Compound	Space group	Theory	Electronic density of states near the Fermi level (within about 0.4 eV) [states/eV per atom]
Ti6HfNb2In3 intermetallic	Cmmm	WC	1.208
silver boride Ag2B	Fm-3m	GGA-PBEsol	0.399